{"compound": "unsupported (211) nanosheet comprising 5 cationic layers of antipolar Pbca-ZrO2", "system": "indexed on a 10.1 × 5.3 × 5.1 Å cell, with 4 × (O replaced by 2 F) on each face per 91 Å² cell", "method": "r²SCAN+rVV10", "remark": "not checked against measurements", "surface stress along the cell's 7.32 Å edge (positive if tensile) [N/m]": 2.63, "surface stress perpendicular to the cell's 7.32 Å edge (positive if tensile) [N/m]": 1.41, "magnitude of the shear surface stress along the cell's 7.32 Å edge [N/m]": 0.86}